3C-SiC (F-43m), interstitial Zn, charge +2, no free-carrier scattering, 1e20 defects/cm³; r2SCAN + T-matrix and Boltzmann transport (remark: this method missed its lab check on dopants that give free carriers; the defect's scattering is probably a little low; may not be converged in the phonon mesh); lattice thermal conductivity at 300 K with a boundary scattering length of 20 nm 27.8 W/m·K; lattice thermal conductivity at 300 K with a boundary scattering length of 100 nm 57.4 W/m·K; lattice thermal conductivity at 300 K with a boundary scattering length of 1000 nm 94.0 W/m·K